Computed values

[DFT-PBEsol] TaNb2C3 (C2/m), dilute Si solute: ΔH_sol(Si on C site) = 3.29 eV, heat of solution of silicon on the carbon sublattice at the solubility limit = 3.82 eV, misfit volume of substitutional silicon on the carbon sublattice = 10.6 Å³